Computed values

We ran r2SCAN-D4/SMD//B3LYP-D4 on the aqueous cleavage of the Ge-H bond of Ge(GeH3)2(SiH3)-H (a cluster model of SiGe) by water (3 further explicit waters, in pure water, direct path with no adduct) (remark: this method missed its lab check) and found that its Gibbs energy of the reactant complex relative to the separated reactants (25 °C) is 21.6 kJ/mol, its Gibbs energy of the transition state relative to the separated reactants (Ge-O forms, Ge-H breaks and 4 H transfers, 25 °C) is 176.1 kJ/mol and its Gibbs energy of the product complex relative to the separated reactants (25 °C) is 22.0 kJ/mol.